AlN, O dopant on a N site adjacent to a Ga dopant on an Al site, charge 0, spin 1/2, about Cs symmetry, nucleus: N with 3 Al at 1.87 to 1.89 Å and 1 Ga at 1.96 Å, 1.96 Å from the atom with the most spin, mean of 2 alike
functional: PBEsol on HSE06 geometries
remark: this charge is never the stable one
isotropic part of the nitrogen-14 hyperfine tensor: 24.6 MHz
axial part b of the ¹⁴N hyperfine interaction (A∥ = a$_{iso}$ + 2b): 2.30 MHz
¹⁴N nuclear quadrupole coupling constant: 1.14 MHz
spin-up minus spin-down electron count in the atom's Voronoi cell: 0.055 electrons